Computed values

Task: estimate the HSE06-D3(BJ)//r²SCAN+rVV10 result for the reaction Hf* + 4 Cl* + pyridine(g) → Hf vacancy + HfCl4(py)(g) (py = pyridine) at a top Hf atom (originally bonded to 4 O and 3 Cl) on Cl-terminated (1̄11) surface of monoclinic HfO₂ with 9.2 Cl atoms per nm² (A = 1.31 nm² per surface cell) (remark: not checked against measurements; includes the strain of a crowded layer; may include a rearrangement of the surface).
Answer: overall energy of reaction per atom etched 0.86 eV

Task: estimate the GGA-PBEsol result for the bcc Mo(110)/C (7.8 at./nm²)/fcc Cu(111) stack (bottom layer named first, 11:14 surface-cell coincidence, residual strain ≤ 1.7%, close-packed rows at 4° to those of the preceding crystal) (remark: the same calculation in r2SCAN missed its lab check; an idealized interface; a lower structure may exist).
Answer: W_sep,min 3.16 J/m²

Task: estimate the r²SCAN result for the 24 Zn atoms in amorphous indium gallium zinc oxide with an atomic ratio of In:Ga:Zn = 5:1:3 (quenched structure 4, no defects) (remark: not checked against measurements; a learned potential made the glass).
Answer: std dev of initial-state ΔBE(Zn 1s) over atomic sites 0.28 eV, minimum initial-state Zn 1s binding energy shift relative to the mean -0.40 eV and highest Zn 1s binding energy shift from the atoms' average in the initial-state approximation 0.65 eV

Task: estimate the rev-vdW-DF2 result for SiH* → H* + Si* on Si-precovered Mo(110) (14.3 Si atoms/nm²) (lateral cell area: 1.12 nm²) (remark: the surface itself rearranges).
Answer: silicon-hydrogen distance in the activated complex (bond being broken) 2.00 angstrom, TS imaginary mode frequency with a frozen slab (absolute value) 309 cm^-1, q_ads(TS), net Bader charge -0.63 e and ZPE correction to the forward barrier -0.05 eV

Task: estimate the r²SCAN + T-matrix and Boltzmann transport result for substitutional beryllium in Ge (N_defect = 1e20 cm^-3, charge state -2, free-carrier scattering omitted) (remark: this method missed its lab check on dopants that give free carriers).
Answer: lattice contribution to the thermal conductivity at 200 K 68.7 W m-1 K-1, lattice contribution to the thermal conductivity at 400 K 36.0 W m-1 K-1 and lattice contribution to the thermal conductivity at 600 K 24.3 W m-1 K-1

Q: What does harmonic transition-state theory on r²SCAN+rVV10//rev-vdW-DF2 give for CH₃C(CH)O(ads) → CH₃CO(ads) + CH(ads) on Ru(0001) (remark: the same calculation in rev-vdW-DF2 missed its lab check on barriers)?
A: The 200 °C forward rate constant, log10(k/s⁻¹) is 8.0, the 300 °C forward rate constant, log10(k/s⁻¹) is 8.8, the 400 °C forward rate constant, log10(k/s⁻¹) is 9.3 and the log10 of the reverse rate constant in s⁻¹ at 300 °C, per site at unit coverages is 5.1.

Task: estimate the RPBE on r²SCAN geometries result for Co impurity in Hf1 N1 (space group Fm3̄m) (element-rich limits at μi = μi(pure element) or where a vacancy formation energy reaches zero, other compounds neglected) (remark: not checked against measurements).
Answer: equilibrium Ea for interstitial diffusion from the ground-state site, Hf-rich 4.75 eV and equilibrium Ea for interstitial diffusion from the ground-state site, N-rich 4.72 eV

Q: What does RPBE//PBE0-D3(BJ) give for the gas-phase reaction Mo(PF3)6 → Mo(PF3)5 + PF3 (remark: the same calculation in ωB97M-V missed its lab check)?
A: The 298 K enthalpy of reaction is 108.9 kJ mol⁻¹.

Task: estimate the r²SCAN result for an In atom (neighbours O at 2.05, 2.11, 2.12, 2.19 and 2.28 Å; nearest metal In at 3.06 Å; 4.38 Å from the defect) at an O vacancy (charge +1; the missing O was bonded to 1 In and 2 Ga; nearest metals Ga at 1.8 Å, In at 1.9 Å, Ga at 2.9 Å, In at 3.0 Å and Zn at 3.3 Å) in amorphous indium gallium zinc oxide with an atomic ratio of In:Ga:Zn = 4:2:3 (remark: not checked against measurements; a learned potential made the glass; this method's Ga and In couplings were 30 to 70% too small in two measured radicals; the isotropic part lacks core polarization; this form is never the stable one in HSE06).
Answer: A_iso(¹¹⁵In) 86.0 MHz, ¹¹⁵In A-tensor principal value (smallest by absolute value) 83.0 MHz, principal ¹¹⁵In hyperfine coupling constant of intermediate magnitude 83.4 MHz and largest-magnitude eigenvalue of the In-115 hyperfine matrix 91.5 MHz

Q: What does r²SCAN give for an added K atom in a-Zr₂Al₂O₇ (charge state +1, ground-state site in each structural model, averaged over models) (remark: a learned potential made the glass)?
A: The net Bader charge of K is 0.80 e and the total magnetisation is 0 μ_B.

Task: estimate the HSE result for Cr_Mo in free-standing monolayer 2H-MoTe₂ (remark: such sites, shapes and spins missed their lab check).
Answer: d(Cr–Te) to the nearest neighbour at q = -2 2.67 angstrom and Bader charge of Cr for the defect in charge state -2 0.89 e

Q: What does r²SCAN give for H_i near the Al₂O₃/GaN(0001) interface (interface 2: Al₂O₃ on the (0001̄) N-terminated face of GaN, site 3.5 Å into the GaN, bonded to 1 N at q = +1, to 3 Ga at q = -1) (remark: one site in one model; one charge is only metastable; the H stays a proton, with its electrons on the stack's own atoms; its depth differs with its charge; the same calculation in HSE06 missed its lab check)?
A: The Et − Ev (+1/0), GaN is 3.47 eV.

Task: estimate the r²SCAN result for a freestanding 1.52-nm-diameter nanowire oriented along the [100] direction of Nb (space group Im3̄m) (33-atom repeat unit) (remark: not checked against measurements; magnetic here, unlike the bulk, perhaps spuriously).
Answer: excess energy with respect to bulk at 0 K 0.710 eV per atom and effective surface energy γ_eff at 0 K (excess energy per nominal area) 2.37 J/m²

Q: What does LDA give for wurtzite GaN with 8.33% In on the cation sublattice ((0001) film, -3% biaxial strain, one Ga₄₄In₄N₄₈ SQS, single-domain) (remark: the same calculation in r2SCAN+rVV10 missed its lab check)?
A: The effective d33 of a film clamped by its substrate, along the film normal is 1.22 pm/V.

Task: estimate the rev-vdW-DF2 result for the band of the bend of OH bonded to Si (mixed with the Si-O stretch of OH bonded to Si; motion of the slab's own bonds; 2 modes per cell) at the reacting site after the step O-Hf(C5H5)(NMe2)2* → O-HfH(C5H5)(NMe2)* + MeN=CH2 (earlier: HfCp(NMe2)3 binds at O-H and loses NMe2 as HNMe2) on low-cristobalite SiO₂(101) (single-silanol coverage: 4.9 nm⁻²) (A_cell = 1.6 nm²) (remark: such values missed their lab check in r2SCAN+rVV10; the product may have lower forms).
Answer: intensity-weighted harmonic frequency ΣI_iω_i/ΣI_i 976 cm^-1

Q: What does transition-state theory on rev-vdW-DF2//r²SCAN+rVV10 give for the reaction [C2H5S]* + HfCp(NMe2)3 → NMe2* + [C2H5S]Hf(C5H5)(NMe2)2 (HfCp(NMe2)3 = (cyclopentadienyl)tris(dimethylamido)hafnium) at a full inhibitor layer of ethanethiol (bound by EtSH → C2H5S* + ½ H2; 6.1 per nm²) on bare (110) face of tungsten (A = 1.48 nm², P = 10 Pa) (remark: not checked against measurements; from a constrained structure, not a true saddle; with estimated vibrations)?
A: The log10(k/s⁻¹) from the adsorbed state at 250 °C is -52.6.